Calculated properties

We ran DFT-r2SCAN on TaFeGa [Imma, orthorhombic] and found that its bulk modulus is 189 GPa. When Fe<sub>4</sub>CuAl<sub>5</sub> [P4/mmm, tetragonal] is calculated with DFT-r2SCAN, the bulk modulus is 122 GPa.